First-principles data

[HSE03] Mg3Pd4Al2 (P-3m1), (10-10) surface, 11.3 Å film: electron work function = 3.84 eV
[HSE06 hybrid DFT] YCoAl₂ (Cmcm), (0 0 1)-oriented surface, 14.0 Å slab: electron work function = 3.97 eV
[N12] ordered Ta₀.₂Nb₀.₈Mn (P4/mmm), (1 0 1)-oriented surface, 11.9 Å slab: electron work function = 3.47 eV
[SG4] WRh₈, slab model of the (110) surface, thickness ≈ 11 Å, indexed as {100} in the underlying cubic cell: electron work function = 4.78 eV
[HISS] CaVGe3 (P63/mmc), (11-20) surface, 6.1 Å film: electron work function = 4.73 eV
[r2SCAN meta-GGA] Ag2TcI6 (R-3), sheet, 1 layer: electron work function = 5.56 eV
[TM] MgCoGa₂ (P2₁/c), (0 1 0)-oriented surface, 10.7 Å slab: electron work function = 4.53 eV
[HSE06 hybrid DFT] NiAg₂Al₅ (R3m), (112̄0)-oriented surface, 4.3 Å slab (remark: doubtful: the cells may differ in a second way, such as a distortion that only some of them made, so their differences needn't come from the stated change): electron work function = 4.42 eV
[mBEEF] CaZn (Pm-3m), (110) surface, 20.4 Å film: electron work function = 3.16 eV
[DFT (PBEsol)] V₂CSn MAX phase (P6₃/mmc), (112̄0)-oriented surface, 7.7 Å slab: electron work function = 4.10 eV
[r2SCAN meta-GGA] HfPt2O6 (P-31m), (10-10) surface, 13.5 Å film: electron work function = 5.86 eV
[HSE06 hybrid DFT] WAl (Fd3̄m), (1 1 1)-oriented surface, 10.8 Å slab: electron work function = 4.69 eV
[DFT (PBEsol)] Y2AuSi2 (P4/mbm), (100) surface, 10.2 Å film: electron work function = 3.14 eV
[r2SCAN+D3(BJ)-ATM] ordered CdS₀.₅Se₀.₅ (Pmmn), (1 0 0)-oriented surface, 5.8 Å slab: electron work function = 5.00 eV
[vdW-DF-cx] Pd₂PtGe₂ (Cmc2₁), (0 1 0)-oriented surface, 6.8 Å slab: electron work function = 4.40 eV
[HSE06 hybrid DFT] ScMnGe (P6̄2m), (101̄0)-oriented surface, 16.9 Å slab (remark: doubtful): electron work function = 3.26 eV
[HSEsol] MgYAl₄ (P3̄m1), (101̄0)-oriented surface, 4.8 Å slab: electron work function = 3.59 eV
[DFT (PBEsol)] Fe₂Ni (Cmcm), (0 0 1)-oriented surface, 3.4 Å slab: electron work function = 4.51 eV
[r2SCAN+D3(BJ)] Y₂RhSi₂ (C2/m), (0 1 0)-oriented surface, 6.3 Å slab: electron work function = 3.74 eV
[DFT (PBEsol)] Ti₂GaN, slab model of the (112̄0) surface, thickness: approx. 9 Å, indexing: ordered cell, substitution: Fe for outermost Ti: electron work function = 4.43 eV
[HSE06 hybrid DFT] Co7Ge3 (C2/m), (110) surface, 14.3 Å film (remark: doubtful): electron work function = 4.32 eV
[BLYP] TiW₄ (I4/m), (1 0 1)-oriented surface, 8.6 Å slab: electron work function = 3.68 eV
[HSE06 hybrid DFT] Ti₂Ru₅Al₃ (P2/m), (1 1 0)-oriented surface, 8.3 Å slab: electron work function = 3.67 eV
[SG4] AgCuTeO (P4/nmm), (1 0 0)-oriented surface, 3.8 Å slab: electron work function = 4.81 eV